Computed values

Zr3ZnIn2 (P4/mmm) was studied in MACE-MPA-0 (machine-learned potential), where its K<sub>0</sub> equals 96 GPa.
Within PET-MAD-S 1.6 (machine-learned potential), monoclinic Ba<sub>6</sub>Zn<sub>3</sub>InGe<sub>4</sub> (C2, no. 5) is found to have a K<sub>0</sub> of 34 GPa.
Within HSE06, A15 V<sub>3</sub>Pd is found to have a K<sub>0</sub> of 224 GPa.
Within PBEsol, tetragonal Na<sub>2</sub>LiTeF (P4/mmm, no. 123) is found to have a K<sub>0</sub> of 34 GPa.
cubic Hf<sub>2</sub>Ru<sub>6</sub>C (Fm-3m, no. 225) was studied in MACE-MPA-0 (machine-learned potential), where its K<sub>0</sub> equals 245 GPa.
tetragonal AgZnCdTlS<sub>4</sub> (I-4, no. 82) was studied in PBEsol, where its K<sub>0</sub> equals 64 GPa.
Within PET-OMat-S (machine-learned potential), tetragonal Sc<sub>2</sub>Pd<sub>2</sub>Pb (P4/mbm, no. 127) is found to have a K<sub>0</sub> of 93 GPa.
trigonal Rb<sub>2</sub>LiAlF<sub>6</sub> (P-3m1, no. 164) was studied in PBEsol, where its K<sub>0</sub> equals 25 GPa.
cubic Ra<sub>2</sub>ScSbO<sub>6</sub> (Fm-3m, no. 225) was studied in PBEsol, where its K<sub>0</sub> equals 146 GPa.
Within PBEsol, hexagonal Sc<sub>4</sub>GaGeC<sub>2</sub> (P-6m2, no. 187) is found to have a K<sub>0</sub> of 100 GPa.
Within PET-MAD-S 1.6 (machine-learned potential), tetragonal Sr<sub>4</sub>Pt<sub>2</sub>Cd<sub>6</sub>Al<sub>7</sub>Ga (I-42m, no. 121) is found to have a K<sub>0</sub> of 58 GPa.
Within PBEsol, monoclinic FrAgSnCl<sub>4</sub>F<sub>2</sub> (C2, no. 5) is found to have a K<sub>0</sub> of 10 GPa.
Within r2SCAN, tetragonal Sr<sub>4</sub>CaZn (P4/mmm, no. 123) is found to have a K<sub>0</sub> of 16 GPa.
Within r2SCAN, triclinic Li<sub>2</sub>ZnSiSeSTe<sub>2</sub> (P1, no. 1) is found to have a K<sub>0</sub> of 38 GPa.
monoclinic ZnGa<sub>4</sub>Al<sub>5</sub> (P2/m, no. 10) was studied in PBEsol, where its K<sub>0</sub> equals 72 GPa.
Within PBEsol, monoclinic Ca<sub>4</sub>FeNi<sub>2</sub>C<sub>5</sub> (C2/m, no. 12) (remark: not the ground state) is found to have a K<sub>0</sub> of 84 GPa.